Simulation summary

near-interface regular Zn–O bond, a-SiO2 on a-InGaZnO4, 0.6 Å into the amorphous SiO2 from interface 1, total charge 0, reaction: Zn-O + HF → Zn-F + H-O; r2SCAN+rVV10 (remark: one path at one site in one model; not checked against measurements); energy of the initial state relative to the neutral site alone and HF in the gas -0.41 eV; energy of the transition state relative to the neutral site alone and HF in the gas 0.71 eV; energy of the final state relative to the neutral site alone and HF in the gas 0.61 eV